| formula | case | functional | remark | result |
|---|---|---|---|---|
| the gas-phase dissociative electron attachment e⁻ + IrF3(OH) → IrF2(OH) + F⁻ | - | PBE0-D3(BJ)//ωB97X-D3(BJ) | not checked against measurements | thermochemical threshold Eth(0 K) 0.53 eV |
| Al at the (112̄3)[11̄00] symmetric tilt grain boundary of hcp Ru | on a Ru site at a distance of 1.2 Å from the grain boundary plane, 1 solute atom per 0.83 nm² of boundary | r²SCAN | this method missed its lab check | impurity segregation energy with respect to the substitutional position in bulk Ru (negative = attractive) -0.58 eV |